- Al<sub>3</sub>Mo<sub>3</sub>NbTa<sub>2</sub>Ti<sub>3</sub> [Cmm2, orthorhombic]: optB88-vdW (remark: doubtful: it includes the strain energy of another functional's geometry) energy relative to the composition-weighted average of TiNbMoAl and TiTaMoAl in their P4mm forms 0.171 meV/atom